Calculated properties

PBEsol predicts that Al2SnO5 (Cmcm) has an incompressibility of 176 GPa. PET-MAD-S 1.6 (machine-learned potential) gives orthorhombic Ga₃Al₃P₄Sb₂ (Pmm2, no. 25) an incompressibility of 67 GPa. PBEsol predicts that tetragonal YScN₂ (P4/mmm, no. 123) has an incompressibility of 180 GPa. SevenNet-0 (machine-learned potential) gives monoclinic Cr₃Fe₄ (C2/m, no. 12) an incompressibility of 130 GPa. PET-OMat-S (machine-learned potential) predicts that trigonal InGaSb₂ (P3m1, no. 156) has an incompressibility of 39 GPa. PBEsol predicts that zinc-blende SiGe (F-43m) has an incompressibility of 81 GPa. PBE gives NaAgLi2S2 (P-4m2) an incompressibility of 42 GPa. PET-MAD-S 1.6 (machine-learned potential) gives orthorhombic InAl₃As₂Sb₂ (Pmm2, no. 25) an incompressibility of 56 GPa. PET-OMAD-S (machine-learned potential) gives cubic In₄Sb₃P (P-43m, no. 215) an incompressibility of 47 GPa. Stillinger-Weber (force field) gives orthorhombic Cd₃ZnSe₂Te₂ (Cmm2, no. 35) an incompressibility of 52 GPa. SevenNet-0 (machine-learned potential) predicts that orthorhombic ZrTiSi₂ (Pmn2₁, no. 31) has an incompressibility of 138 GPa. MEAM (force field) predicts that orthorhombic Pd₂Ni₃ (Immm, no. 71) has an incompressibility of 186 GPa. PBEsol gives triclinic Ti₂SiGeN₄O₂ (P1, no. 1) an incompressibility of 94 GPa. PBEsol predicts that trigonal Ta₂NbC₃ (P-3m1, no. 164) has an incompressibility of 337 GPa. LDA predicts that hexagonal Al₂SSe (P-6m2, no. 187) has an incompressibility of 34 GPa. PET-MAD-S 1.6 (machine-learned potential) gives rhombohedral InAl₄P₂As₃ (R3m, no. 160) an incompressibility of 69 GPa. MACE-MPA-0 (machine-learned potential) predicts that tetragonal Fe₈PbSbAs₂ (I4mm, no. 107) has an incompressibility of 73 GPa. MACE-MPA-0+D3(BJ) (machine-learned potential) predicts that rhombohedral CdTlIn₃As₄Se (R3m, no. 160) has an incompressibility of 54 GPa. PBE gives rhombohedral WSn₃S₈ (R-3m, no. 166) an incompressibility of 34 GPa. MACE-MPA-0 (machine-learned potential) gives orthorhombic Na₄SeSO₈ (F222, no. 22) an incompressibility of 38 GPa. SevenNet-0 (machine-learned potential) gives TiTaW2 (Cmm2) an incompressibility of 202 GPa. MACE-MPA-0 (machine-learned potential) predicts that tetragonal Ag₁₂In₂GaSn (I4/mmm, no. 139) has an incompressibility of 69 GPa. MACE-MPA-0 (machine-learned potential) predicts that monoclinic YNbO₄ (P2₁, no. 4) has an incompressibility of 129 GPa. PBE gives cubic Y₄P₃N (Pm-3m, no. 221) an incompressibility of 93 GPa. MACE-MPA-0+D3(BJ) (machine-learned potential) gives monoclinic NbSeSBr₂ (C2/m, no. 12) an incompressibility of 34 GPa. PET-MAD-S 1.6 (machine-learned potential) predicts that orthorhombic Pd₂SnGe (Pmn2₁, no. 31) has an incompressibility of 109 GPa. PBE gives rhombohedral NaLiTa₂O₆ (R3, no. 146) an incompressibility of 110 GPa. MACE-MPA-0 (machine-learned potential) gives Ti4Pt4SiGe3 (P-43m) an incompressibility of 166 GPa. MACE-MPA-0+D3(BJ) (machine-learned potential) predicts that monoclinic Zn₂ScInAl₂O₈ (C2/m, no. 12) has an incompressibility of 173 GPa. PBEsol predicts that cubic Rb₂MgZnH₆ (Fm-3m, no. 225) has an incompressibility of 42 GPa. EAM (force field) gives AuAg6 (R-3) an incompressibility of 105 GPa. PBEsol predicts that monoclinic Al₅GaP₃As₃ (Cm, no. 8) has an incompressibility of 79 GPa.